Calculated properties

bismuthinite (Bi2S3) (Pnma, no. 62) | vdW-DF2 (remark: from a calculation that gave no moduli) | elastic constant C11: 24.0 GPa | elastic constant C12: 14.6 GPa | elastic constant C13: 14.7 GPa | elastic constant C33: 46.2 GPa | elastic constant C44: 22.0 GPa | elastic constant C66: -3.4 GPa